[r2SCAN+U] Sr10CuRu4O20 (I4/m): formation energy = -2.42 eV/atom
[DFT (r2SCAN)] ordered PbZr0.6Ti0.4O3 (No. 160): formation energy = -2.63 eV/atom
[DFT (r2SCAN)] sodium lithium gallium fluoride Na2LiGaF6 (No. 14): formation energy = -3.06 eV/atom
[DFT (r2SCAN)] Sc2CuSeS3 (No. 166): formation energy = -1.54 eV/atom
[DFT (r2SCAN)] intermetallic TiMo (No. 38): formation energy = -0.07 eV/atom
[r2SCAN+U+rVV10] C4H6FeO6 (No. 19): formation energy = -0.93 eV/atom
[DFT (r2SCAN)] calcium nickel arsenide CaNiAs (No. 194): formation energy = -0.91 eV/atom
[DFT (r2SCAN)] cesium yttrium fluoride Cs4YF7 (No. 12): formation energy = -3.39 eV/atom
[DFT (r2SCAN)] intermetallic Sc2MnCu3 (No. 194): formation energy = -0.19 eV/atom
[DFT (r2SCAN)] thallium manganese scandium oxide Tl2MnScO6 (No. 1): formation energy = -1.82 eV/atom
[r2SCAN+rVV10] cesium manganese aluminum telluride Cs2MnAlTe4 (No. 70): formation energy = -0.89 eV/atom
[DFT (r2SCAN)] intermetallic La5ZnSn2 (No. 140): formation energy = -0.56 eV/atom